Computed values

Task: estimate the Boltzmann equation in r2SCAN result for ZrCuSiAs-type LaZnAsO.
Answer: wave-like tunneling fraction of the lattice thermal conductivity at 300 K from the Boltzmann transport equation with r2SCAN 2.50 %, lattice thermal conductivity anisotropy ratio κ_max/κ_min at 300 K (BTE, r2SCAN) 2.40, r2SCAN BTE phonon thermal conductivity κ_ph in the direction of poorest heat conduction at 300 K 3.17 W/mK, average phonon broadening relative to mode frequency at 300 K from the BTE with the r2SCAN functional 1.96 % and κ_l,avg at T = 300 K (r²SCAN) 6.1 W/mK

Task: estimate the DFT (r2SCAN) result for the (11-21) surface of TmMgGa (P-62m).
Answer: surface formation energy 1.24 J m⁻²

Task: estimate the phonons alone in r2SCAN, at 300 K result for Er4Rh7Ge6 (Im-3m).
Answer: electron mean free path λ at 300 K (r2SCAN) 5.3 nm

Q: What does r2SCAN, for the best-conducting or the mean polarisation give for NaAg2Te2 (P-3m1)?
A: The lowest plasmon excitation energy (polarization-averaged or polarized along the best-conducting direction) is 1.89 eV.

Q: What does r2SCAN+DMFT at 600 K with a fixed double counting, paramagnetic, with an assumed rate for phonons give for Mn3As (Cmcm)?
A: The electrical resistivity at 600 K from dynamical mean-field theory is 215 micro-ohm cm and the Seebeck coefficient S at T = 600 K from dynamical mean-field theory is -6.4 μV K⁻¹.

Q: What does DFT (r2SCAN) give for Mo6Fe11C5 (C2/m)?
A: The calculated band gap is 0.00 eV.

Q: What does strained cells' levels (r2SCAN, without spin-orbit coupling) give for MgCdSn2P4 (I-4) (temperature: 600, bands: hse06, carriers: electrons, doping: 19)?
A: The deformation potential constant E_1 for electrons is 5.2 eV.

Task: estimate the r2SCAN, for the best-conducting or the mean polarisation result for Sc3P2Te (Immm) (remark: above a zero of ε1 at 1.13 eV that is too damped to count).
Answer: lowest plasmon excitation energy (polarization-averaged or polarized along the best-conducting direction) 17.30 eV

Q: What does r2SCAN with the gap of HSE06, with independent particles give for pyrochlore-type La2Zr2O7?
A: The extinction coefficient k of the film at 365 nm is 0.00 and the thin-film refractive index (n) at λ = 365 nm is 2.14.

Task: estimate the DFT (r2SCAN) result for the (210) facet of Zr5Ni4Al (P4/m) (non-spin-polarized).
Answer: workfunction 3.66 eV

Q: What does DD-r2SCANH give for NaSmSe2 (R-3m) (remark: 4f levels left out)?
A: The lowest direct band-to-band transition energy minus band gap in DD-r2SCANH is 0.88 eV.

Task: estimate the DFT (r2SCAN) result for Cs6RbAs (C2/c).
Answer: atomic volume 99.5 Å^3/atom

Task: estimate the hybrid DFT (HSE06) result for Cr8O21 (P-1).
Answer: calculated band gap 2.50 eV

Task: estimate the r2SCAN+U with the gap of HSE06, with independent particles result for Cu3MgV4O14 (P1).
Answer: extinction coefficient k of the film at 365 nm 0.00 and thin-film refractive index (n) at λ = 365 nm 2.30

Q: What does DFT (r2SCAN) give for the (001) surface of iridarsenite (IrAs2) (P21/c)?
A: The surface formation energy is 1.32 J m⁻².

Q: What does r2SCAN+rVV10 give for Rb2TlSbBr6 (Fm-3m)?
A: The crystal density is 4.10 g/cm3, the energy relative to competing phases is 74 meV per atom and the crystal binding energy relative to isolated atoms is 2.79 eV atom⁻¹.

Q: What does r2SCANh give for AgAl3As2Te2 (P-4m2)?
A: The high-frequency dielectric constant ε_∞ is 7.58, the wavenumber of the lowest optical phonon at the Γ point is 35 cm⁻¹ and the maximum zone-center phonon frequency with LO-TO splitting is 384 cm⁻¹.

Task: estimate the DFT (PBEsol) result for InGaBi2 (I-42d).
Answer: crystal density 7.22 g/cm3, energy relative to competing phases 61 meV per atom and density of states at the Fermi energy 0.10 per eV per atom

Q: What does DFT (r2SCAN) give for the (114) facet of Sc3Zr2In3 (Immm)?
A: The workfunction is 3.97 eV.

Task: estimate the AMSET without the carriers' screening of phonons (r2SCAN's bands fitted to HSE06's, with spin-orbit coupling) result for Sr3Al2P4 (C2/c).
Answer: μ_h (AMSET, 600 K) 17 cm²/Vs, AMSET-calculated p-type power factor maximized over carrier concentration at 600 K 4.0 μW/(cm K²), Seebeck coefficient calculated with AMSET at 600 K and a hole concentration of 10¹⁹ cm⁻³ 313 μV K⁻¹, p-type zT_max at 600 K for an assumed κ_lat 0.21, AMSET hole mobility along the second-best axis at 600 K 9 cm²/Vs and polar optical phonon scattering rate of holes in the pure crystal at 600 K 183.9 per ps

Task: estimate the DFT (r2SCAN) result for ScIr2B2 (Fddd).
Answer: crystal density 10.86 g/cm3, energy relative to competing phases 96 meV per atom, crystal binding energy relative to isolated atoms 6.85 eV atom⁻¹ and density of states at the Fermi energy 0.51 per eV per atom

Task: estimate the DFT (r2SCAN) result for the (10-13) surface of NdHf2N3 (P-3m1).
Answer: workfunction 2.24 eV

Q: What does ensemble Monte Carlo (on r2SCAN's valleys corrected by HSE06, with an input set by hand) give for chalcopyrite CdGeP2 (bands: hse06, direction: fastest, kelvin: 300, field: 100, length: 50, height: 0.45) (remark: with an input chosen by hand)?
A: The peak drift velocity v_p of electrons is 1.937 10⁷ cm/s, the field E at which electron v_d reaches 90% of v_max is 6.9 kV/cm, the threshold field E_th for peak electron velocity is 9.7 kV/cm, the drop in electron drift velocity from its peak to its value at twice the peak field is 34 %, the drift velocity of electrons in an electric field of 100 kV/cm is 0.62 10⁷ cm/s and the ensemble-averaged electron energy at a field strength of 100 kV/cm is 0.544 eV.

Task: estimate the r2SCAN, for the best-conducting or the mean polarisation result for Mo3Si (P42/nbc) (remark: above a zero of ε1 at 2.64 eV that is too damped to count).
Answer: lowest plasmon excitation energy (polarization-averaged or polarized along the best-conducting direction) 23.13 eV